[DFT (r2SCAN)] CaIrO4 (space group Pbcn): ρ_calc = 6.07 g/cm^3, decomposition energy (negative if stable) = -4 meV/atom, crystal binding energy relative to isolated atoms = 5.08 eV/atom
[r2SCAN+rVV10] CrTe (space group P4/nmm): ρ_calc = 5.74 g/cm^3, decomposition energy (negative if stable) = 238 meV/atom, crystal binding energy relative to isolated atoms = 3.26 eV/atom, total density of states (TDOS) at EF = 0.60 per eV per atom
[r2SCAN+rVV10] Mn2VS3 (space group P-6m2): ρ_calc = 4.28 g/cm^3, decomposition energy (negative if stable) = 38 meV/atom, crystal binding energy relative to isolated atoms = 4.66 eV/atom
[r2SCAN+rVV10] ScAl3C3 (space group P63/mmc): ρ_calc = 3.34 g/cm^3, decomposition energy (negative if stable) = -84 meV/atom, crystal binding energy relative to isolated atoms = 6.02 eV/atom
[r2SCAN+rVV10] NiCoTe3 (space group P2/m): ρ_calc = 7.60 g/cm^3, decomposition energy (negative if stable) = 9 meV/atom, crystal binding energy relative to isolated atoms = 3.69 eV/atom, total density of states (TDOS) at EF = 0.42 per eV per atom
[DFT (r2SCAN)] Ta3V (space group Cmmm): ρ_calc = 14.37 g/cm^3, decomposition energy (negative if stable) = 40 meV/atom, crystal binding energy relative to isolated atoms = 7.15 eV/atom, total density of states (TDOS) at EF = 0.79 per eV per atom
[DFT (r2SCAN)] ScZn2Ge3 (space group R-3m): ρ_calc = 5.52 g/cm^3, decomposition energy (negative if stable) = 122 meV/atom, crystal binding energy relative to isolated atoms = 3.30 eV/atom, total density of states (TDOS) at EF = 0.39 per eV per atom
[r2SCAN+rVV10] CsBi2VO6 (space group P21/m): ρ_calc = 6.39 g/cm^3, decomposition energy (negative if stable) = 45 meV/atom, crystal binding energy relative to isolated atoms = 4.73 eV/atom
[DFT (r2SCAN)] ScBeAlC2 (space group P3m1): ρ_calc = 3.37 g/cm^3, decomposition energy (negative if stable) = -39 meV/atom, crystal binding energy relative to isolated atoms = 5.87 eV/atom
[DFT (r2SCAN)] Sc3MgSi (space group P4/nmm): ρ_calc = 2.75 g/cm^3, decomposition energy (negative if stable) = 150 meV/atom, crystal binding energy relative to isolated atoms = 3.99 eV/atom, total density of states (TDOS) at EF = 0.80 per eV per atom
[DFT-PBEsol] Cr2Mn2Fe2Si5 (space group Ibam): ρ_calc = 6.30 g/cm^3, total density of states (TDOS) at EF = 0.80 per eV per atom
[DFT (r2SCAN)] Zn3Mo2N4 (space group R-3m): ρ_calc = 7.91 g/cm^3, decomposition energy (negative if stable) = 46 meV/atom, crystal binding energy relative to isolated atoms = 4.21 eV/atom, total density of states (TDOS) at EF = 0.00 per eV per atom
[r2SCAN+U] LiNiO2 (space group C2/c): ρ_calc = 4.86 g/cm^3; vs measured: LiNiO2 (layered, R-3m): density = 4.8 g/cm³ (theoretical (crystallographic) density)
[r2SCAN+rVV10] BaBiVO5 (space group P1): ρ_calc = 6.18 g/cm^3, crystal binding energy relative to isolated atoms = 5.52 eV/atom
[r2SCAN+rVV10] In2Sn2S5 (space group C2/m): ρ_calc = 5.13 g/cm^3, decomposition energy (negative if stable) = 90 meV/atom, crystal binding energy relative to isolated atoms = 3.64 eV/atom, total density of states (TDOS) at EF = 0.20 per eV per atom
[r2SCAN+U+rVV10] MoF5 (space group C2/m): ρ_calc = 4.05 g/cm^3, decomposition energy (negative if stable) = 56 meV/atom; vs measured: MoF5 (monoclinic, C2/m): density = 3.5 g/cm³ (298 K)
[DFT (r2SCAN)] Ag2ZnSiS4 (space group P1): ρ_calc = 4.36 g/cm^3, decomposition energy (negative if stable) = -15 meV/atom, crystal binding energy relative to isolated atoms = 3.56 eV/atom; vs measured: Ag2ZnSiS4 (monoclinic, Pc): density = 4.366 g/cm³ (calculated from X-ray cell)
[SCAN] CsAlSe2 (space group C2/c): ρ_calc = 3.84 g/cm^3
[r2SCAN+U] ordered Sr0.5Ca2.5MnAsF5 (space group R-3m): ρ_calc = 3.74 g/cm^3, decomposition energy (negative if stable) = 81 meV/atom
[DFT (r2SCAN)] CaScCF (space group P42/mmc): ρ_calc = 3.17 g/cm^3, decomposition energy (negative if stable) = 95 meV/atom, crystal binding energy relative to isolated atoms = 5.46 eV/atom
[DFT (r2SCAN)] La2YRhO6 (space group P4/mcc): ρ_calc = 6.84 g/cm^3, decomposition energy (negative if stable) = 163 meV/atom, crystal binding energy relative to isolated atoms = 6.37 eV/atom
[r2SCAN+rVV10] AlZrMoS5 (space group C2/m): ρ_calc = 3.93 g/cm^3, decomposition energy (negative if stable) = 29 meV/atom, crystal binding energy relative to isolated atoms = 5.22 eV/atom
[r2SCAN+U] FeVO4 (space group Cc): ρ_calc = 4.52 g/cm^3; vs measured: FeVO4 (P-1): density = 3650 kg/m³
[r2SCAN+rVV10] Re2RuZn2P3 (space group P2/m): ρ_calc = 10.34 g/cm^3, decomposition energy (negative if stable) = 93 meV/atom, crystal binding energy relative to isolated atoms = 4.89 eV/atom, total density of states (TDOS) at EF = 0.37 per eV per atom
[DFT (r2SCAN)] ordered W0.875Mo0.125 (space group Im-3m): ρ_calc = 18.06 g/cm^3, decomposition energy (negative if stable) = 8 meV/atom, crystal binding energy relative to isolated atoms = 7.67 eV/atom, total density of states (TDOS) at EF = 0.38 per eV per atom
[HSEsol] BaAuAs (space group P63/mmc): ρ_calc = 8.53 g/cm^3, decomposition energy (negative if stable) = -168 meV/atom
[r2SCAN+U+rVV10] LaVF7 (space group P21/c): ρ_calc = 4.61 g/cm^3, decomposition energy (negative if stable) = 13 meV/atom
[r2SCAN+U] V3As2O9 (space group P4bm): ρ_calc = 4.04 g/cm^3, decomposition energy (negative if stable) = 23 meV/atom
[DFT-PBEsol] MoCr3H4 (space group P63/mmc): ρ_calc = 7.50 g/cm^3, decomposition energy (negative if stable) = 39 meV/atom, total density of states (TDOS) at EF = 0.50 per eV per atom
[r2SCAN+rVV10] CuSbSe2 (space group P3m1): ρ_calc = 6.15 g/cm^3, decomposition energy (negative if stable) = 46 meV/atom, crystal binding energy relative to isolated atoms = 3.28 eV/atom
[DFT (r2SCAN)] Zr8CoPd8Pb7Bi (space group R3m): ρ_calc = 10.13 g/cm^3, decomposition energy (negative if stable) = 63 meV/atom, crystal binding energy relative to isolated atoms = 4.75 eV/atom, total density of states (TDOS) at EF = 0.27 per eV per atom
[DFT (r2SCAN)] Ca5GeP2 (space group C2/c): ρ_calc = 2.62 g/cm^3, decomposition energy (negative if stable) = 8 meV/atom, crystal binding energy relative to isolated atoms = 3.73 eV/atom